Calculations on Mg at the Σ9 (111)/(-1-15)[1-10] asymmetric tilt grain boundary in fcc Cu (most stable site, one solute atom per 1.00 nm²) with r2SCAN meta-GGA yield a shortest Mg-Cu distance from the solute of 2.57 Å, a Bader charge of the Mg solute of 1.59 e and a Voronoi volume of the Mg solute of 13.5 Å³.